Calculated properties

HSE06 ΔSCF on r2SCAN+rVV10 geometries gives a surface O atom (bonded to 2 Hf, and to Al of the adsorbate; level with the adsorbate-free surface's top heavy atom) beside intact adsorbed AlMe3 on bare, unpassivated (001) surface of the monoclinic polymorph of HfO₂ (surface coverage 0.95 nm⁻²) (remark: its lab check passed, but had no case like this; the surface is metastable, as it has a lower form; at best metastable, as a reacted form is lower) a binding energy E_b of the oxygen 1s level with respect to the vacuum level of the surface without adsorbates (calibrated to one measured line) of 535.92 eV and an O 1s core-level shift with respect to the substrate line of -0.13 eV.